Simulation summary

r2SCAN+rVV10 run on Ge3SeS2 (space group P21/m) (remark: without LO-TO splitting) finished: highest phonon wavenumber at q = 0 (without LO–TO splitting) = 308 cm^-1